DFT results

Calculations on HfTi₃C₂N₂ (#123) with optB88-vdW yield a density of states within about 0.4 eV of the Fermi energy of 0.323 states/eV per atom. Calculations on a neutral C interstitial in TiNb2WAl12 (Cmm2) (48-atom cell, from the pure elements) with r2SCAN yield a defect formation enthalpy ΔH_f of 1.40 eV. Calculations on an As-for-S substitution (site 1 of 2) in Cs₂Ni₃S₄ (#194) (substitution level 1/16) with r2SCAN+rVV10 yield a net spin magnetic moment per cell of 1 μ_B and a largest on-site spin moment of 0.243 μ_B. With BLYP, we obtain for La₃Al₂Ga₂ (#71) a ΔH_f of -0.56 eV/atom. With r2SCAN, we obtain for a Sb-for-S substitution (next to 1 Hg and 3 Zn) in Cd₂HgZn₃S₆ (#156) (substitution level 1/18) (remark: doubtful: the moment doesn't fit the electron count, so bands are partly filled on this k-mesh) a calculated largest energy gap near the Fermi level of 0.983 eV and a calculated HOMO-LUMO gap of 0.000 eV. Calculations on the (100) surface of Y4SiAs2Se (I-4m2) (8.6 Å film) with LDA yield a workfunction of 4.07 eV. With optB88-vdW, we obtain for the (0001) surface of La₂Pd₆P (#166) (thickness t = 5.7 Å) (remark: doubtful: it includes the strain energy of another functional's geometry) a surface energy of 1.22 J/m². With r2SCAN, we obtain for a neutral Rh vacancy in BaPdRhGe2 (I-4m2) (25-atom cell, from the pure elements) a defect formation enthalpy ΔH_f of 1.67 eV. Calculations on a neutral Nb monovacancy in TaNb₂WS₈ (#44) (simulation box of 24 atoms) with r2SCAN+D3(BJ) yield an average outward breathing displacement of the defect's nearest neighbours of 0.059 Å and a maximum host-atom displacement Δr_max of 0.098 Å. With MACE-MPA-0+D3(BJ) (machine-learned potential), we obtain for InSb5Se4Te5 (Cm) a ΔH_f of -0.23 eV/atom. Calculations on a neutral Si monovacancy in BaAu₂GaSi (#129) (simulation box of 30 atoms) with HSE06 yield a density of states within about 0.4 eV of the Fermi energy of 0.359 states/eV per atom. With WC, we obtain for D019 La₃Al (remark: doubtful: it includes the strain energy of another functional's geometry) a ΔH_f of -0.19 eV/atom.